Calculated properties

Fe3Ga2 [R-3m] / DFT-r2SCAN / log-log slope of magnetic moment versus volume: 0.63 / modulus of hydrostatic compression: 145 GPa
FePbAgF6 [No. 102] / DFT-HSE06 / calculated energy band gap: 3.69 eV
In2Ba [No. 74] / DFT-r2SCAN / CIE L*: 82 / a* coordinate in CIELAB color space: 0.00 / CIE b*: -2 / CIELAB chroma C*: 2
Mn2MgC [No. 194] / DFT-r2SCAN / abs(CQ) for Mn: 6.07 MHz / highest Mn NQR frequency: 1.82 MHz / EFG Vzz (C): 0.47 ×10²¹ V/m² / carbon electric field gradient (EFG) asymmetry parameter: 0.00
Ru3CoCa2B4 [No. 115] / DFT-r2SCAN / plasma frequency: 2.90 eV / √⟨v_F²⟩: 3.82 ×10⁵ m/s / ρλ: 23.6 ×10⁻¹⁶ Ω m² / lowest free-carrier plasma energy: 1.42 eV / largest principal plasma frequency: 3.41 eV / resistivity–mean free path product along the best axis: 17.2 ×10⁻¹⁶ Ω m²
Y2AgAl [Fm-3m] / DFT-r2SCAN / DOS at EF: 0.58 per eV per atom
Fe2LiP3O10 [No. 11] / r²SCAN+U / calculated energy band gap: 3.29 eV
Ca3FeN3 [P63/m] / DFT-r2SCAN / Bader volume averaged over Ca sites: 13.5 Å3 / Bader volume averaged over Fe sites: 14.2 Å3 / Bader volume averaged over N sites: 18.5 Å3
Zn3MnS4 [P3m1] / DFT-r2SCAN / electron band mass: 4.50 mₑ
Fe6Y12Sb [No. 204] / DFT-r2SCAN / magnetic moment per atom: 0.47 Bohr magnetons per atom
C13H9N3O6S4 [No. 2] / r²SCAN+rVV10 / Bader volume averaged over C sites: 9.9 Å3 / Bader volume averaged over H sites: 5.7 Å3 / Bader volume averaged over O sites: 16.0 Å3 / Bader volume averaged over N sites: 6.9 Å3 / Bader volume averaged over S sites: 24.5 Å3
C14H12Ag2N8S2 [No. 41] / r²SCAN+rVV10 shifted to the HSE06 gap / calculated absorption edge offset above Eg: 0.74 eV / direct-transition absorption onset at α = 10 × 10⁴ cm⁻¹: 3.49 eV / direct optical absorption coefficient α at λ = 589 nm: 0.00 per μm / maximum theoretical PV efficiency for a 0.5-micrometer-thick absorber (direct absorption only): 3.4 %
IrNi2Mg8 [No. 12] / DFT-r2SCAN / dNN(Mg–Ni): 2.62 angstrom / dNN(Mg–Ir): 2.68 angstrom
Ga2Zn3Y2 [No. 12] / DFT-r2SCAN / EFG Vzz (Y): 2.98 ×10²¹ V/m² / yttrium electric field gradient (EFG) asymmetry parameter: 0.16 / EFG Vzz (Ga): -6.96 ×10²¹ V/m² / gallium electric field gradient (EFG) asymmetry parameter: 0.89 / abs(CQ) for Ga: 28.8 MHz / highest Ga NQR frequency: 16.2 MHz
Ti2MnMgO6 [No. 146] / r²SCAN+U shifted to the HSE06 gap / no(589 nm): 2.30 / index of refraction along c at a wavelength of 589 nm: 2.14
Bi2CaO4 [No. 15] / DFT-r2SCAN / Pugh's ductility index (B/G): 1.49 / longitudinal sound velocity: 2.92 km/s / transverse speed of sound: 1.73 km/s / average speed of sound: 1.92 km/s / Debye temperature θD: 220 K / minimal lattice thermal conductivity (k_min): 0.52 W/m·K
K3VP2O8 [No. 164] / r²SCAN+U / ab-plane hole mass: 3.2 mₑ
BiAg2F6 [No. 12] / DFT-r2SCAN / mean Ag spin magnetic moment including the spin polarization it induces: 0.50 Bohr magnetons
InAu2Dy2 [No. 127] / DFT-r2SCAN / CIE L*: 76 / a* coordinate in CIELAB color space: 11 / CIE b*: 3 / CIELAB chroma C*: 12
Au3Sc [No. 59] / DFT-r2SCAN / unscreened intraband plasma energy: 4.87 eV / minimum Drude plasma frequency over polarization directions: 3.98 eV / lowest volume plasmon energy Ep: 11.08 eV / plasmonic figure of merit −ε′/ε″ at 633 nm: 0.17 / total solar absorptance of an opaque surface: 41 % / visible light transmittance of a 10 nm film: 33 %
C17H17FO2 [No. 2] / r²SCAN+rVV10 / dNN(C–H): 1.08 angstrom / dNN(C–O): 1.22 angstrom / nearest-neighbour C–C distance: 1.33 angstrom / dNN(C–F): 1.36 angstrom
WTi3C4 [No. 139] / DFT-r2SCAN / ρλ product along the least favorable axis: 17.5 ×10⁻¹⁶ Ω m²
TiU2Rb2Se6 [No. 12] / r²SCAN+rVV10 / μ_0M_s: 0.20 T / DOS spin polarization at EF: 100 %
(NH4)2MoF6 [P-3m1] / r²SCAN+U+rVV10 / site-projected magnetic moment of Mo: 1.11 Bohr magnetons
V3ZnO7 [No. 2] / r²SCAN+U / B0: 88 GPa
FeSeS [No. 14] / DFT-r2SCAN / B0: 138 GPa
ScCu2Zn4 [I4/mmm] / DFT-r2SCAN / E_f: -0.24 eV/atom
MoNaP2O7 [No. 14] / r²SCAN+U shifted to the HSE06 gap / RI at 589 nm (vibration direction 7° from a): 1.73 / refractive index for 589 nm light polarised parallel to the b-axis: 1.76 / index of refraction at 589 nm almost perpendicular to the ab-plane: 1.76
LaCaSi2 [No. 26] / DFT-r2SCAN / lanthanum 5d occupation number per atom: 2.4 / band center ε_5d − EF of occupied La states: -2.11 eV / lanthanum 4f occupation number per atom: 0.1 / band center ε_4f − EF of occupied La states: -1.75 eV / silicon 3p occupation number per atom: 3.1 / band center ε_3p − EF of occupied Si states: -2.76 eV
TaEuNa5P4 [No. 9] / DFT-r2SCAN / average QTAIM charge of Na: 0.82 e / average QTAIM charge of Eu: 1.36 e / average QTAIM charge of Ta: 1.48 e / average QTAIM charge of P: -1.74 e
Sc6GeP2Te3 [No. 12] / DFT-r2SCAN (remark: metallic, and in good metals electrons carry most of the heat) / Pugh's ductility index (B/G): 1.49 / longitudinal sound velocity: 5.58 km/s / transverse speed of sound: 3.32 km/s / average speed of sound: 3.67 km/s / Debye temperature θD: 388 K / minimal lattice thermal conductivity (k_min): 0.86 W/m·K
CsTl2TiBr8 [P2/m] / r²SCAN+rVV10 / mean atomic volume: 31.9 Å³/atom